Simulation summary

## ZrTiZn4 (F-43m), (100) surface
r2SCAN results
work function: 4.0 eV

## (0 1 1)-oriented Nb2ZnN surface (Cmcm)
r2SCAN results
work function: 3.9 eV

## Nb5WOs2 (R-3m), (12-38) surface
r2SCAN results
work function: 3.9 eV

## η-Hf3N2 (R-3m), (01-15) surface
r2SCAN results
work function: 3.3 eV